Compound; Space group; Functional; Result
GaAmTeO₆; P3̄1c; r2SCAN; "hole mass (in the ab plane) 10 m_e; hole mass (along c) 6.2 m_e"
BaRhPdSi₂; I4̄m2; r2SCAN; formation energy -0.77 eV per atom
Ti₂Mo₁₃; P1̄; r2SCAN; resistivity times mean free path along worst axis 11.2 ×10⁻¹⁶ Ω m²
TlCu₂MoCl₈; P1̄; HSE06; "sizes of the largest moments within atomic spheres (Mo) 1.36 μB; sizes of the largest moments within atomic spheres (Cu) 0.34 μB"
Ti₄Nb₄Zn; I4/mmm; r2SCAN; "width of hyperbolic range 0.00 eV; mean interband ε2 from 800 to 2500 nm 58"
LaCrAs2; R-3m; r2SCAN; "field gradient Vzz (La) 2.78 ×10²¹ V/m²; field gradient's asymmetry (La) 0.00; quadrupole coupling size (La) 13.9 MHz; highest NQR line (La) 2.97 MHz; field gradient Vzz (Cr) 1.18 ×10²¹ V/m²; field gradient's asymmetry (Cr) 0.00"
Mg₄AgIn₂; Cmmm; r2SCAN; "interband ε2 (3 eV) 9.0; interband ε2 (5 eV) 1.4"
LuNi₂Al₃; P6/mmm; r2SCAN; "electrons per atom (filled shells, Al 3p) 2.4; band centre from the Fermi level (filled shells, Al 3p) -3.65 eV"
RbCu₂TcBr₈; C2/m; r2SCAN+rVV10; formation energy -0.70 eV per atom
MoCr₂Si; P4₂/mmc; r2SCAN; calculated band gap 0.00 eV
GdCuSnSe₃; Cmcm; r2SCAN; "nearest neighbours (Cu–Se) 2.44 Å; nearest neighbours (Gd–Se) 2.89 Å; nearest neighbours (Sn–Se) 3.05 Å"
Mg13Ir3; R-3c; r2SCAN; "electrons per atom (filled shells, Ir 5d) 8.8; band centre from the Fermi level (filled shells, Ir 5d) -2.30 eV"
Sc2Ni3Si2; Pbam; r2SCAN; "field gradient Vzz (Sc) 2.09 ×10²¹ V/m²; field gradient's asymmetry (Sc) 0.83; quadrupole coupling size (Sc) 11.1 MHz; highest NQR line (Sc) 2.21 MHz; field gradient Vzz (Si) -2.02 ×10²¹ V/m²; field gradient's asymmetry (Si) 0.70"
Ag6Zn6Sn; Immm; r2SCAN; "electrons per atom (filled shells, Ag 4d) 9.9; band centre from the Fermi level (filled shells, Ag 4d) -5.18 eV; electrons per atom (filled shells, Zn 3d) 10; band centre from the Fermi level (filled shells, Zn 3d) -7.88 eV; electrons per atom (filled shells, Sn 5s) 1.8; band centre from the Fermi level (filled shells, Sn 5s) -6.92 eV"
NaAg₂PO₄; I4̄2m; r2SCAN; "energy above hull 32 meV/atom; cohesive energy 4.28 eV/atom; density 5.21 g/cm³"
Ta₄Ga₂CN; P3̄m1; r2SCAN; resistivity times mean free path along worst axis 67.9 ×10⁻¹⁶ Ω m²
Ag₂BiCl₆; P4₂/mnm; r2SCAN+rVV10; calculated band gap 0.00 eV
Hf₆RuGa₂; P6̄2m; r2SCAN; formation energy -0.43 eV per atom
BaPtH₆; R3̄m; r2SCAN; volume 11.9 Å³ per atom
Sc5ZrIn2; Pbam; r2SCAN; "site moments (Zr) 0.79 μB; site moments (In) -0.07 μB"
Nb₃Se₅; P1; r2SCAN; states at the Fermi level 0.10 per eV per atom
Sr₂Cr₂O₇; C2/m; r2SCAN+U; "shear modulus 20.2 GPa; Young's modulus 55.0 GPa; Poisson ratio 0.36; density 3.64 g/cm³; hydrostatic bulk modulus 63.3 GPa; universal anisotropy index 7.6"
NbZn2Ga; P4/mmm; r2SCAN; "absorption of a small sphere in water (400 to 700 nm) 11 μm²/μm³; absorption of a small sphere in water (700 to 1350 nm) 8.2 μm²/μm³"
C₁₂H₈MnN₂Se₃Sn; P1̄; r2SCAN+rVV10; "elastic constant (C45) -2.3 GPa; elastic constant (C46) -0.1 GPa; elastic constant (C56) -1.4 GPa"